formula  space group  case  method  average volume per atom [Å3/atom]
Al3B5N8  P3m1  at 3 GPa  PBE+D3(BJ)  9.4
ZrSnS2Se2  P3m1  -  r2SCAN+D3(BJ)  24.3